Simulation summary

Crystal, Symmetry, Theory, Result
BeCdGe₂As₄, "I4̄, #82", r2SCAN, mean electron effective mass 0.23 electron masses
Cu₂CdI₃Br, "Cm, #8", r²SCAN+rVV10, "electrons per atom (filled shells, Br 4p) 5.6; band centre from the valence band top (filled shells, Br 4p) -3.84 eV"
FrPdF₅, "Imma, #74", r²SCAN shifted to the HSE06 gap, refractive index at 589 nm (along a) 1.97; refractive index at 589 nm (along b) 1.77; refractive index at 589 nm (along c) 1.80
RhPdCuSn, "F4̄3m, #216", HSE06, calculated band gap 0.00 eV
Hf4NbZn3, P4/mmm, r2SCAN, reflectance (450 nm) 52 %; reflectance (550 nm) 52 %; reflectance (633 nm) 52 %; reflectance (650 nm) 52 %
Na₄CeO₄, "C2/m, #12", r2SCAN, distance to the next valence band 0.22 eV
Ti4Zn2In3, C2/m, r2SCAN, formation energy -0.16 eV per atom
ZrTiCoIr, "F4̄3m, #216", r2SCAN, states at the Fermi level 0.60 per eV per atom
N₂H₃I₃, "P2₁/m, #11", r²SCAN+rVV10, mean Bader basin volume (N) 14.0 Å³; mean Bader basin volume (H) 4.2 Å³; mean Bader basin volume (I) 40.6 Å³
Sr₃WN₃, "Cmcm, #63", r2SCAN, field gradient Vzz (W) 62.6 ×10²¹ V/m²; field gradient's asymmetry (W) 0.46
K₂P₃, "Fddd, #70", r²SCAN+rVV10, elastic constant (C11) 30.4 GPa; elastic constant (C12) 12.7 GPa; elastic constant (C13) 13.1 GPa; elastic constant (C22) 32.1 GPa; elastic constant (C23) 17.0 GPa; elastic constant (C33) 43.3 GPa
Sc₃TiPt₁₂, "P4/mmm, #123", r2SCAN, mean Bader basin volume (Sc) 9.1 Å³; mean Bader basin volume (Ti) 8.8 Å³; mean Bader basin volume (Pt) 17.7 Å³
cristobalite-type BPO₄, "I4̄, #82", r2SCAN, mean Bader basin volume (B) 1.1 Å³; mean Bader basin volume (P) 2.6 Å³; mean Bader basin volume (O) 14.8 Å³
Cs2Ti5O11, C2/m, HSE06, calculated band gap 4.65 eV
NpAsSe, "P2₁/m, #11", r2SCAN, plasma frequency 0.73 eV; rms Fermi velocity 2.78 ×10⁵ m/s; resistivity times mean free path 292 ×10⁻¹⁶ Ω m²; lowest plasma frequency 0.35 eV; highest plasma frequency 1.13 eV; resistivity times mean free path along best axis 131 ×10⁻¹⁶ Ω m²
CuAlGeS4, I-4, r²SCAN shifted to the HSE06 gap, refractive index at 589 nm (across c) 2.66; refractive index at 589 nm (along c) 2.57
half-Heusler HfPtGe, "F4̄3m, #216", r2SCAN, calculated band gap 1.29 eV
Sc3Rh5B2, P4/mbm, r2SCAN, bulk modulus 189 GPa
BaMoO3, C2221, HSE06, sizes of the largest moments within atomic spheres (Mo) 0.87 μB
KCaBr₃, "Pnma, #62", r²SCAN+rVV10, hole mass (along b) 2.7 m_e; hole mass (along c) 4.5 m_e; hole mass (along a) 5.6 m_e
Fe₆ZnInN₂, "R3̄m, #166", r2SCAN, "electrons per atom (filled shells, Fe 3d) 6.7; band centre from the Fermi level (filled shells, Fe 3d) -2.89 eV; electrons per atom (filled shells, Zn 3d) 10; band centre from the Fermi level (filled shells, Zn 3d) -7.50 eV; electrons per atom (filled shells, In 5s) 1.3; band centre from the Fermi level (filled shells, In 5s) -7.50 eV"
Hg₂TeBr₃, "P2₁/c, #14", r²SCAN+rVV10, volume 30.7 Å³ per atom
Cs₄USe₅, "I4, #79", r²SCAN+rVV10, hole mass (in the ab plane) 4.3 m_e; hole mass (along c) 12 m_e
TlCuNpBr₆, "P3̄1c, #163", r²SCAN+U+rVV10, other spins edge below the valence band top 0.03 eV; other spins edge above the conduction band bottom 0.66 eV
CsGd(SO₄)₂, "P3̄, #147", r²SCAN with spin–orbit coupling, spin magnetisation 0.37 T
Zr₃Fe₃CuGe₂, "P6̄2m, #189", r2SCAN, formation energy -0.43 eV per atom
SiS2, C2, r²SCAN+rVV10, hole mass (at 11° from a) 1.1 m_e; hole mass (along b) 1.8 m_e; hole mass (at 11° from the normal to the ab plane) 3.5 m_e
BiOAt, "P4/nmm, #129", r²SCAN shifted to the HSE06 gap with spin–orbit coupling, refractive index at long wavelengths 3.28; electronic permittivity 10.8; refractive index at 589 nm 3.49; birefringence at long wavelengths 0.501; birefringence at 589 nm 0.029; onset of direct absorption at 1 per μm 0.86 eV
PdCu14Si, Amm2, r2SCAN, mean Bader basin volume (Pd) 15.1 Å³; mean Bader basin volume (Cu) 11.4 Å³; mean Bader basin volume (Si) 12.8 Å³
Th2Zn17-type Sm2Fe15Al2, R-3m, r2SCAN, shear modulus 63.1 GPa; Young's modulus 161 GPa; Poisson ratio 0.28; density 7.33 g/cm³; hydrostatic bulk modulus 120 GPa; universal anisotropy index 0.02
La3Mg7Ge4, C2/m, r2SCAN, interband ε2 (3 eV) 16; interband ε2 (5 eV) 6.8
Mg₂Pd₈P, "P4/mmm, #123", r2SCAN, interband ε2 (0.5 eV) 41; interband ε2 (0.75 eV) 38; interband ε2 (1 eV) 25; interband ε2 (1.25 eV) 28; interband ε2 (1.5 eV) 30; interband ε2 (2 eV) 21